{"compound": "Cr2NbHf2C5", "space_group": "R3m", "system": "spins alternating (10-10) planes", "method": "GGA-PBEsol", "remark": "doubtful: it includes the strain energy of another functional's geometry", "energy relative to the FM-initialized state [meV per Cr atom]": 48.52}
{"compound": "NiAs-type CrTe", "space_group": "P63/mmc", "system": "spins alternating (10-10) planes", "method": "GGA-PBE", "remark": "doubtful: it includes the strain energy of another functional's geometry", "energy relative to the FM-initialized state [meV per Cr atom]": 83.58}
{"compound": "spinel CdCr2S4", "space_group": "Fd-3m", "system": "no spin", "method": "PBEsol+U", "remark": "doubtful: it includes the strain energy of another functional's geometry", "energy relative to the FM-initialized state [meV per Cr atom]": 2568}
{"compound": "CaCr4S8", "space_group": "R-3m", "system": "no spin", "method": "GGA-PBEsol", "energy relative to the FM-initialized state [meV per Cr atom]": 378.3}